First-principles data

Within r2SCAN with semicore states, an O atom (bonded to 4 Ga at 1.84 to 2.15 Å) in amorphous Ga2O3 (defect-free, quenched sample 1) (remark: such values missed their lab check; a learned potential made the glass; the sign means little, as η is near 1) is found to have a ¹⁷O quadrupole coupling C_Q (eQV_zz/h) of 2.66 MHz.
(bis(trimethylsilyl)amido)diethylindium adsorbed on hydroxylated α-Al2O3(0001), with 15.3 bridging OH per nm² (coverage 0.73 per nm², intact) was studied in ωB97M-V//r2SCAN+rVV10 (remark: not checked against measurements), where its adsorption energy (negative if bound) equals -1.71 eV.
Within DD-RSH-CAM, the point defect Ru_Sr in cubic strontium titanate (space group Pm-3m, No. 221) is found to have a minimum Ru–O interatomic distance in charge state +1 of 1.90 Å, a Ru displacement from the ideal lattice site, charge state +1 of 1.04 Å, a minimum Ru–O interatomic distance in charge state 0 of 1.98 Å, a Ru displacement from the ideal lattice site, charge state 0 of 1.08 Å, a minimum Ru–O interatomic distance in charge state -1 of 2.04 Å and a Ru displacement from the ideal lattice site, charge state -1 of 1.57 Å.
Within ωB97M-V/C-PCM//B3LYP-D4, the aqueous oxidation of the Ge-Ge bond of Ge(GeH3)(OH)2-GeH3 (a cluster model of germanium) by HOCl (3 further explicit waters, etchant at 1 mol/L, multistep oxidation) (remark: this method missed its lab check; B3LYP-D4 and ωB97M-V disagree, so the saddle may be misplaced; ωB97M-V's barriers for Ge and SiGe are far above those from measured etch rates) is found to have a maximum Gibbs energy rise from the reactants or any minimum to a later transition state at 25 °C of 106.2 kJ mol⁻¹ and a decadic logarithm of the Eyring–Polanyi rate per bond in s⁻¹ at 25 °C with etchant at 1 mol dm⁻³ of -5.8.
Within DD-PBE0 on HSE06 geometries, a Si_Hf-C_O pair in m-hafnium oxide (charge +3, spin 1/2, on the O site with 3 Hf at a mean 2.08 Å, about C1 symmetry, nucleus: C with 2 O at 1.33 to 1.38 Å, 1 Si at 1.84 Å and 1 Hf at 2.71 Å, part of the defect and with the most spin) is found to have a carbon-13 contact hyperfine coupling of 118 MHz, an axial component b of the carbon-13 hyperfine tensor (A∥ = a + 2b) of 54.7 MHz and a Voronoi spin population of the atom of 0.563 electrons.
Within HSE06, the point defect S_F in α-aluminum fluoride (space group R-3c, No. 167) (remark: this charge state isn't settled) is found to have a minimum S–F interatomic distance in charge state +5 of 1.50 Å, a S displacement from the ideal lattice site, charge state +5 of 0.90 Å, a minimum S–F interatomic distance in charge state +4 of 1.53 Å, a S displacement from the ideal lattice site, charge state +4 of 1.45 Å, a minimum S–F interatomic distance in charge state +1 of 1.74 Å and a S displacement from the ideal lattice site, charge state +1 of 0.90 Å.
Within r²SCAN, Si3Ge (P-4m2) with In on 0.694% of the Si sites (2.5×10²⁰ cm⁻³) (ordered alloy, periodic array of neutral dopants, site beside 2 Si and 2 Ge, at the undoped r2SCAN lattice, site symmetry mm2, no spin-orbit coupling) (remark: not checked against measurements; another form is close in energy, and other methods may prefer it) is found to have a Fermi energy measured down from the top of the valence band in the dopant-free host with as many holes and a uniform neutralizing background of 0.147 eV.
the gas-phase dissociative ionization e⁻ + GeF4(NCMe) → GeF3(NCMe) + F⁺ + 2 e⁻ (NCMe: acetonitrile) was studied in r2SCAN-D4//ωB97X-D3(BJ) (remark: not checked against measurements), where its thermochemical threshold E_th(0 K) equals 22.66 eV.
the gas-phase reaction TaCl3(OiPr)2 → TaCl2(OiPr)2 + Cl was studied in a collision-limit estimate on ωB97M(2)//PBE0-D3(BJ) (remark: not checked against measurements), where its common logarithm of an upper bound on the high-pressure-limit rate constant in s⁻¹ at 200 °C equals -27.7, its common logarithm of an upper bound on the high-pressure-limit rate constant in s⁻¹ at 300 °C equals -19.8 and its common logarithm of an upper bound on the high-pressure-limit rate constant in s⁻¹ at 400 °C equals -14.2.
Y-doped ferroelectric orthorhombic ZrO₂ (Pca2_1, 12.5% of cation sites) with charge-compensating vacancies on 3.12% of the O sites and the dopants successively filling adjacent cation planes perpendicular to the a axis (Zr₂₈Y₄O₆₂ cell at its equilibrium lattice parameters) was studied in LDA (remark: not checked against measurements; the polar phase is strongly distorted), where its Hill average of the bulk modulus, K_H equals 215 GPa and its VRH shear modulus equals 93 GPa.
A Si atom (bonded to 3 Si at 2.30 to 2.41 Å; 0.0 Å from the defect's centre; 1.0 Å into the Si from the interface) at a Si dangling bond (backed by three Si, a centre of the Pb family) (charge -1; 1.0 Å into the Si from the interface) in a stack of nitrided SiO₂/Si(001) was studied in HSE06 ΔSCF (remark: atoms' shifts narrowly missed their lab check; one small model of the interface; the frozen core made Si's shifts 12% too large in test molecules), where its Si 2p core-level shift relative to the same atom in the defect-free structure equals -1.58 eV.
the reaction RuF₅* + Zn* → RuF₄* + ZnF* on the Ru(0001) surface was studied in harmonic transition-state theory on optB88-vdW//rev-vdW-DF2 (remark: the same calculation in rev-vdW-DF2 missed its lab check on barriers; the saddle is only one stage's, and another may be higher; DFT didn't follow the whole path), where its lg(k_f/s⁻¹) at 200 °C, site-normalised, unit coverages equals 12.2, its lg(k_f/s⁻¹) at 300 °C, site-normalised, unit coverages equals 12.4, its lg(k_f/s⁻¹) at 400 °C, site-normalised, unit coverages equals 12.4 and its log10 of the site-normalized backward rate constant in s⁻¹ at unit coverages, 300 °C equals 5.9.